Simulation summary

| compound | space group | theory | bulk modulus [GPa] |
|---|---|---|---|
| Ni2Co2Ru | #12 | PBEsol | 244 |